DFT results

MgNiO2 (R-3m), temperature: 300, grain: 20; r²SCAN+U; four-phonon scattering fraction for heat-carrying modes at room temperature from the Boltzmann transport equation with r2SCAN+U 6.0 %; r2SCAN+U BTE phonon MFP at 50% thermal conductivity accumulation at room temperature 47.0 nm
FeV2O6 (C2/c), temperature: 300; r²SCAN+U; four-phonon scattering fraction for heat-carrying modes at room temperature from the Boltzmann transport equation with r2SCAN+U 32.9 %; r2SCAN+U BTE phonon MFP at 50% thermal conductivity accumulation at room temperature 7.3 nm
CrHfSbO6 (P-31c), temperature: 300; r²SCAN+U; four-phonon scattering fraction for heat-carrying modes at room temperature from the Boltzmann transport equation with r2SCAN+U 2.8 %; r2SCAN+U BTE phonon MFP at 50% thermal conductivity accumulation at room temperature 135.4 nm